{"compound": "palladium silicide", "space_group": "No. 225", "system": "(311) facet, slab thickness = 11.9 Å", "method": "r²SCAN", "DOS within ~0.2 eV of E_F [states/eV per atom]": 0.387}
{"compound": "Hf3Zr4TaN8", "space_group": "R-3m", "method": "HSEsol", "DOS within ~0.4 eV of E_F [states/eV per atom]": 0.269}
{"compound": "MnAl6", "space_group": "Cmcm", "method": "optB88-vdW", "DOS within ~0.4 eV of E_F [states/eV per atom]": 0.334}
{"compound": "La4Pt3Cu", "space_group": "No. 25", "method": "HSE06", "DOS within ~0.4 eV of E_F [states/eV per atom]": 0.676}
{"compound": "Sc6Bi3Te2S", "space_group": "No. 12", "method": "r²SCAN", "DOS within ~0.4 eV of E_F [states/eV per atom]": 0.527, "Voigt–Reuss–Hill shear modulus [GPa]": 39.61, "Young's modulus E in the Hill approximation [GPa]": 99.51, "ΔE_mix vs. R-3m Sc2BiTe and R-3m Sc2BiS [meV atom⁻¹]": 16.83, "isotropic Poisson ratio (VRH)": 0.256, "v_L (polycrystal) [km/s]": 4.283}
{"compound": "ordered In0.5Ga1.5NSb", "space_group": "No. 160", "system": "(11-20) facet, slab thickness = 9.5 Å", "method": "HSE06", "electron affinity [eV]": 4.36}
{"compound": "B3 aluminum antimonide", "system": "Al-site Bi, 1 of 27 replaced", "method": "r²SCAN", "remark": "doubtful", "energy of substitution [eV]": 1.74}
{"compound": "disilicon carbide", "space_group": "No. 141", "method": "non-SCC DFTB (tight binding)", "volume [Å3/atom]": 15.8}
{"compound": "Zr5CoSb3", "space_group": "P63/mcm", "system": "Ta substituting for Zr (17-fold site), 1 in 20", "method": "LDA", "DOS within ~0.4 eV of E_F [states/eV per atom]": 0.713}
{"compound": "Ag5Se", "space_group": "P-62m", "method": "LDA", "remark": "doubtful: it includes the strain energy of another functional's geometry", "ΔE_f [eV atom⁻¹]": 0.03}
{"compound": "PtPd3P", "space_group": "C2/m", "method": "N12", "volume [Å3/atom]": 14.9}
{"compound": "Mg3Sc4Hf", "space_group": "No. 123", "method": "r2SCAN-L", "DOS within ~0.4 eV of E_F [states/eV per atom]": 1.103}
{"compound": "K2Pt", "space_group": "No. 225", "system": "(311) facet, slab thickness = 11.3 Å", "method": "r²SCAN", "electron affinity [eV]": 1.95}
{"compound": "Bi3AsS3", "space_group": "No. 11", "system": "(010) facet, slab thickness = 6.2 Å", "method": "r2SCAN+D3(BJ)", "ionization energy [eV]": 4.73}
{"compound": "NbMo3", "space_group": "No. 71", "method": "optPBE-vdW", "DOS within ~0.4 eV of E_F [states/eV per atom]": 0.554}
{"compound": "Nb8ReN9", "space_group": "Cm", "system": "close pair", "method": "r²SCAN", "closest separation of the Re atom pair [Å]": 3.008}